Computed values

- SiGe (space group P21/m), -2.4% biaxial strain in the (001) plane: Tersoff (force field) energy relative to the unstrained cell 15.27 meV/atom, mean in-plane stress, positive in tension -4.942 GPa
- 2H delafossite copper gallium oxide, +1% biaxial strain in the (0001) plane: RPBE (remark: doubtful) hole mass (harmonic mean over directions) 3.572 m_e
- β-cristobalite silica (space group Fd-3m): B3LYP calculated band gap 7.29 eV [experiment: SiO2 (phase not stated): band gap = 9.0 eV (300 K)]
- Ba2BiTaO6 (space group P4/mmm): LDA lattice constant a 4.242 Å, lattice constant c 8.526 Å, density 8.232 g/cm³, mean distance to the nearest neighbour 2.235 Å, shortest distance from O to its first shell of neighbours 1.917 Å, longest distance from O to its first shell of neighbours 2.121 Å
- In2Ga2Se3Te (space group P3m1), +1.5% biaxial strain in the (0001) plane: PBE+D3(BJ) strain normal to the (0001) plane -1.045 %
- NaTiO2 (space group R-3m): LDA density of states within about 0.2 eV of the Fermi level 0.619 states/eV per atom, mean Fermi velocity 2.298 10⁵ m/s, largest spin moment on one atom 0.000 μB
- Hf4Zr2CP5 (space group Cm): PBE density of states within about 0.4 eV of the Fermi level 0.375 states/eV per atom
- In2Al3N5 (space group R3m), +1% biaxial strain in the (0001) plane: PBEsol lattice constant a 3.290 Å, lattice constant c 40.27 Å, density 5.023 g/cm³, mean distance to the nearest neighbour 1.938 Å, shortest distance from Al to its first shell of neighbours 1.861 Å, longest distance from Al to its first shell of neighbours 1.987 Å